Calculated properties

Calculations on a gold interstitial in Ta2AlC (No. 194) with r2SCAN yield an atomic magnetic moment of gold of 0 μB, a V_rel of 16.0 Å3, a minimum Au-Al distance of 2.31 angstrom and a minimum Au-Ta distance of 2.85 angstrom.